First-principles data

compound & functional & work per unit area to separate the interface into two free surfaces [J/m²] & shortest nearest-neighbor distance across the interface [Å] & ΔΦ (film relative to the substrate) [eV] \\
\hline
tetragonal Nb3B2(100) with a tetragonal zirconium monosulfide (001) overlayer & r2SCAN+rVV10 & 2.13 & 2.45 & -0.621 \\